When the (010) surface plane of Zr2PtNi in P21/m (6.3 Å film) is calculated with DFT-PBE, the mean distance to the nearest neighbour is 2.629 Å, the distance between the film's outermost nuclei is 4.349 Å and the shortest distance between two atoms is 2.570 Å.
When an ultrathin sheet of Hg2PI in R3m (1 layer) is calculated with PBE+D3(BJ), the mean distance to the nearest neighbour is 2.621 Å, the height between the outermost atoms is 4.220 Å and the lattice constant a is 4.382 Å.
When an ultrathin sheet of HfPt3S3Te5 is calculated with DFT-PBEsol, the mean distance to the nearest neighbour is 2.523 Å, the height between the outermost atoms is 3.516 Å, the lattice constant a is 3.749 Å, the lattice constant b is 12.87 Å and the mean distance from Te to its 3 nearest neighbours is 2.713 Å.
When the (100) surface plane of AgIn in C2/m (4.9 Å film) is calculated with DFT-PBE, the mean distance to the nearest neighbour is 2.988 Å, the distance between the film's outermost nuclei is 2.893 Å and the shortest distance between two atoms is 2.961 Å.
When the (11-20) surface of Mo2N in R-3m (5.8 Å film) is calculated with DFT-PBE, the mean distance to the nearest neighbour is 2.014 Å, the distance between the film's outermost nuclei is 4.511 Å and the shortest distance between two atoms is 1.951 Å.
We ran DFT-r2SCAN on the (10-10) surface of AcN in P63mc (14.7 Å film) and found that its mean distance to the nearest neighbour is 2.458 Å, its distance between the film's outermost nuclei is 12.39 Å and its shortest distance between two atoms is 2.286 Å.
When the (100) surface of FeCo4 in C2/m (10.7 Å film) is calculated with DFT-PBEsol, the mean distance to the nearest neighbour is 2.413 Å, the distance between the film's outermost nuclei is 9.749 Å and the shortest distance between two atoms is 2.393 Å.
When an ultrathin sheet of TiSSe in P63mc (2 layers) is calculated with PBE+D3(BJ), the mean distance to the nearest neighbour is 2.470 Å, the height between the outermost atoms is 9.239 Å and the mean spacing of the layers is 6.115 Å.
When the (010) surface plane of ordered Ta0.5Nb0.5As in Imm2 (3.4 Å film) is calculated with DFT-PBEsol, the mean distance to the nearest neighbour is 2.504 Å, the distance between the film's outermost nuclei is 4.947 Å and the shortest distance between two atoms is 2.461 Å.
When the (010) surface plane of S phase (MgCuAl2) (4.6 Å film) is calculated with DFT-PBEsol, the mean distance to the nearest neighbour is 2.521 Å, the distance between the film's outermost nuclei is 3.354 Å and the shortest distance between two atoms is 2.456 Å.
When the (10-10) surface of Cd3Se2Te in P63mc (11.4 Å film) is calculated with DFT-r2SCAN, the mean distance to the nearest neighbour is 2.654 Å, the distance between the film's outermost nuclei is 9.918 Å and the shortest distance between two atoms is 2.531 Å.
We ran DFT-PBEsol on the (0001) surface plane of C40 MoSi2 (6.6 Å film) and found that its mean distance to the nearest neighbour is 2.511 Å, its distance between the film's outermost nuclei is 4.441 Å and its shortest distance between two atoms is 2.450 Å.
We ran DFT-PBE on the (10-10) surface plane of CoNiTe4 in P-3m1 (6.6 Å film) and found that its mean distance to the nearest neighbour is 2.508 Å, its distance between the film's outermost nuclei is 5.872 Å and its shortest distance between two atoms is 2.480 Å.
When the (001) surface plane of YIn2N3 in Immm (14.9 Å film) is calculated with DFT-PBE, the mean distance to the nearest neighbour is 2.310 Å, the distance between the film's outermost nuclei is 13.25 Å and the shortest distance between two atoms is 2.258 Å.
We ran DFT-PBE on the (100) surface plane of ordered In0.6Ga0.4As in I-4m2 (8.5 Å film) and found that its mean distance to the nearest neighbour is 2.569 Å, its distance between the film's outermost nuclei is 7.163 Å and its shortest distance between two atoms is 2.461 Å.
We ran DFT-r2SCAN on the (010) surface plane of MgGeP2 in Pna21 (4.1 Å film) and found that its mean distance to the nearest neighbour is 2.279 Å, its distance between the film's outermost nuclei is 2.878 Å and its shortest distance between two atoms is 2.189 Å.